* GaLaCaGe (No. 38): DFT-r2SCAN wavelength of the dip in R(λ) 600 nm, reflectance at the dip 41 %
* In₂PdYb (No. 63): DFT-r2SCAN wavelength of the dip in R(λ) 580 nm, reflectance at the dip 52 %
* Ga₄Au₂PdCa (No. 166): DFT-r2SCAN wavelength of the dip in R(λ) 740 nm, reflectance at the dip 69 %
* Ba₄Sb₂N (No. 139): r2SCAN+rVV10 wavelength of the dip in R(λ) 390 nm, reflectance at the dip 26 %
* AlAg₂CuY₄ (No. 166): DFT-r2SCAN wavelength of the dip in R(λ) 420 nm, reflectance at the dip 39 %
* AlZn₂La₃ (No. 164): DFT-r2SCAN wavelength of the dip in R(λ) 620 nm, reflectance at the dip 58 %
* SnIn₂SiP₄ (No. 42): DFT-r2SCAN wavelength of the dip in R(λ) 560 nm, reflectance at the dip 36 %
* ZnHf₄C₂As (No. 187): DFT-r2SCAN wavelength of the dip in R(λ) 660 nm, reflectance at the dip 34 %
* Al₂IrCo₂FeMn₂ (No. 115): DFT-r2SCAN wavelength of the dip in R(λ) 500 nm, reflectance at the dip 48 %
* InTi4S8 (R-3m): DFT-r2SCAN wavelength of the dip in R(λ) 390 nm, reflectance at the dip 22 %
* InRh₃Hf₂ (No. 123): DFT-r2SCAN wavelength of the dip in R(λ) 520 nm, reflectance at the dip 38 %
* Cr₂DySi₂ (No. 139): DFT-r2SCAN wavelength of the dip in R(λ) 460 nm, reflectance at the dip 40 %